Calculated properties

compound & space group & method & result & measured \\
\hline
TlBaInF$_{6}$ & #216 & HSE06, of the electrons alone, at long wavelengths & Δn 0.000; index of refraction 1.580 & - \\
La$_{2}$SnS$_{4}$ & #122 & r2SCAN, of the electrons alone, at long wavelengths & Δn 0.072; index of refraction 3.026 & - \\
Bi$_{4}$Re$_{2}$O$_{13}$ & #7 & r2SCAN, of the electrons alone, at long wavelengths & Δn 0.044; index of refraction 2.040 & - \\
Cs$_{4}$ZnGe$_{3}$Cl$_{12}$ & #160 & r2SCAN, of the electrons alone, at long wavelengths & Δn 0.012; index of refraction 1.948 & - \\
Ba$_{2}$HfS$_{4}$ & #139 & r2SCAN, of the electrons alone, at long wavelengths & Δn 0.117; index of refraction 2.479 & - \\
CsIn(CO3)2 & R-3 & HSE06, of the electrons alone, at long wavelengths & Δn 0.159; index of refraction 1.591 & - \\
CuGaI$_{4}$ & #82 & r2SCAN, of the electrons alone & Δn 0.105; index of refraction 2.206 & - \\
smirnite (Bi$_{2}$O$_{2}$(TeO$_{3}$)) & - & r2SCAN, of the electrons alone, at long wavelengths & Δn 0.065; index of refraction 2.271 & refractive index 2.35 (smirnite, at 589 nm, least principal value) \\
LiAuO$_{2}$ & #12 & r2SCAN, of the electrons alone, at long wavelengths & Δn 0.922; index of refraction 2.343 & - \\
CsRbCd$_{2}$F$_{6}$ & #123 & r2SCAN, of the electrons alone, at long wavelengths & Δn 0.002; index of refraction 1.556 & - \\
AsSeI & #14 & r2SCAN, of the electrons alone & Δn 0.908; index of refraction 2.960 & - \\
1T-zirconium(IV) sulfide & - & r2SCAN, of the electrons alone, at long wavelengths & Δn 0.840; index of refraction 2.845 & refractive index 1.74 (along c) \\
NaAu$_{3}$Se$_{2}$ & #164 & r2SCAN, of the electrons alone, at long wavelengths & Δn 0.565 & - \\
BeGa$_{2}$Te$_{4}$ & #82 & r2SCAN, of the electrons alone, at long wavelengths & Δn 0.014; index of refraction 2.995 & - \\
BiBr3 & P21/c & r2SCAN, of the electrons alone, at long wavelengths & Δn 0.388; index of refraction 2.229 & - \\
NaAlS$_{2}$ & #9 & r2SCAN, of the electrons alone, at long wavelengths & Δn 0.048; index of refraction 1.976 & - \\